CHGNet 0.3.0 (machine-learned potential) predicts that cubic perovskite LAO (+0.8% (001) biaxial strain) (remark: without LO-TO splitting) has a highest optical phonon frequency at Γ of 645 cm-1.